Crystal	Symmetry	System	Theory	Remark	Result	observed
BeCd3SeTe3	Cm	-	SG4	-	V/N 29 Å3/atom	-
FeO₃Sr₂	Immm	Krᵢ⁰, 30-atom supercell	B3LYP	-	highest spin moment of any atom 3.454 Bohr magnetons	-
Au₇Cu₂	P6̄2m	V_Cu⁰, 27-atom supercell	HSE06	doubtful	mean density of states in a window of roughly ±0.4 eV centred on EF 0.263 states/eV per atom	-
Ge₅O₂₈Si₃Y₈	P1	-	r2SCAN	doubtful: the cell isn't fully relaxed	V/N 13 Å3/atom	-
FePd₅	-	film with its surfaces parallel to the (010) planes, around 11 Å in thickness	r2SCAN	-	work function Φ 4.9 eV	-
AuLaSi₃Y	Fmmm	Siᵢ⁰, 24-atom supercell	vdW-DF	-	mean density of states in a window of roughly ±0.4 eV centred on EF 0.343 states/eV per atom	-
BiSb3Se4Cl4	Cm	-	HSE06+D3(BJ)	-	V/N 28 Å3/atom	-
As₂CuO₂Y₂Zn	P4̄m2	V_As⁰, 32-atom simulation cell, with respect to the elemental phases	r2SCAN	-	formation energy 1.6 eV	-
Ru2Co3Ni2	Cm	(010) surface, 7.1 Å film	r2SCAN	doubtful	specific surface energy 2.5 J m⁻²	-
CdCs₂F₆Ni	Fm3̄m	V_F⁰, 30-atom simulation cell, with respect to the elemental phases	r2SCAN+rVV10	not the ground state	formation energy 5.4 eV	-
SrNiCu2Ga4	R-3m	(10-10) surface, 5.9 Å film	AM05	doubtful: it includes the strain energy of another functional's geometry	specific surface energy 1.3 J m⁻²	-
PtSi (platinum silicide)	-	film with its surfaces parallel to the (100) planes, thickness ≈ 8 Å, Ge substituted for the outermost Si	r2SCAN	-	work function Φ 4.9 eV	-
Pd5Cu2Sb	Fmmm	Bi substituting for Sb, 1 in 4	mBEEF	-	mean density of states in a window of roughly ±0.4 eV centred on EF 0.511 states/eV per atom	-
LaMoO₄	C2/c	Cl_O (4-fold site), sublattice concentration 1/16	r2SCAN	-	mean density of states in a window of roughly ±0.4 eV centred on EF 0.169 states/eV per atom; spin polarization P close to the Fermi level 94.49 %; net spin magnetisation per cell 5 Bohr magnetons; highest spin moment of any atom 0.975 Bohr magnetons	-
KVS2O8	C2/m	neutral H interstitial, 36-atom cell	PBEsol	-	mean density of states in a window of roughly ±0.4 eV centred on EF 0.251 states/eV per atom; spin polarization P close to the Fermi level 100 %; net spin magnetisation per cell 7 Bohr magnetons; highest spin moment of any atom 1.853 Bohr magnetons	-
Al₃As₃InP	Pm	Pᵢ⁰, 32-atom simulation cell, with respect to the elemental phases	PET-OMat-S (machine-learned potential)	-	formation energy 2.5 eV	-
(100)-oriented CuGe₂MnSr surface	I4̄m2	film thickness 6.3 Å	HISS	-	computed bandgap energy 0.0 eV	-
(010)-oriented ordered Cd₀.₅Zn₀.₅S surface	Cm	film thickness 7.9 Å	HSE06	-	VBM depth below vacuum 6.7 eV	-
BaBiO₆Pt	P312	Hᵢ⁰, 27-atom simulation cell, with respect to the elemental phases	optB86b-vdW	doubtful: it includes the strain energy of another functional's geometry	formation energy -1.5 eV	-
SrPt5Sb	P-1	neutral Pt-on-Sb antisite, 42-atom cell	r2SCAN	-	mean density of states in a window of roughly ±0.4 eV centred on EF 0.702 states/eV per atom	-
(100)-oriented Co₃Fe₄Pd surface	I4/mmm	film thickness 9.6 Å	PBEsol	-	mean density of states in a window of roughly ±0.2 eV centred on EF 0.890 states/eV per atom; spin polarization P close to the Fermi level -66.33 %; highest spin moment of any atom 2.978 Bohr magnetons	-
(112̄0)-oriented AgIr₂Mg₆ surface	P3̄m1	film thickness 9.1 Å	HISS	doubtful: it includes the strain energy of another functional's geometry	specific surface energy 1.1 J m⁻²	-
(100)-oriented BFeY surface	P4/nmm	film thickness 3.5 Å	PBEsol	-	mean nearest-neighbour distance 2.173 Å; film thickness measured between the outermost atomic centers 1.876 Å; shortest interatomic distance 1.930 Å	-
ordered MoS₀.₅Te₁.₅	P6̄m2	Nb_Mo (site 1 of 3), sublattice concentration 1/12	HSE06	doubtful	net spin magnetisation per cell 0.500 Bohr magnetons; highest spin moment of any atom 0.075 Bohr magnetons	-
tetragonal lead titanate	-	Ru_Pb, sublattice concentration 1/8	r2SCAN	-	ΔE_sub 3.1 eV	-
SiO₂ (silica)	C2/c	Nb_Si (site 1 of 2), sublattice concentration 1/18	PET-OMat-S (machine-learned potential)	-	ΔE_sub 1.9 eV	-
Ta2CrCo3	R-3m	Fe substituting for Co, 1 in 12	SevenNet-l3i5 (machine-learned potential)	-	ΔE_sub 0.1 eV	-
(110)-oriented PdTi surface	P4/mmm	film thickness 9.9 Å	r2SCAN+rVV10	-	specific surface energy 2.3 J m⁻²	-
PSr₂	Fd3̄m	-	r2SCAN	-	lattice constant a 12.65 Å; theoretical density 2.708 g/cm3; mean nearest-neighbour distance 3.017 Å; shortest interatomic distance 3.017 Å	-
GeHf₂Si₂V	Cmmm	-	r2SCAN	-	mean density of states in a window of roughly ±0.4 eV centred on EF 0.649 states/eV per atom	-
LaRhSi2	P21/m	neutral Rh-on-Si antisite (3-fold site), 32-atom cell	HSEsol	-	mean density of states in a window of roughly ±0.4 eV centred on EF 0.358 states/eV per atom	-
gamma-indium monoselenide	R3m	-	HISS	-	computed widest band gap in the vicinity of the Fermi level 1.464 eV; computed energy gap between occupied and unoccupied states 1.464 eV	band gap = 1.25 eV (γ, single crystal, 298 K, PL peak energy, exfoliated multilayer flake about 20 nm thick, photoluminescence)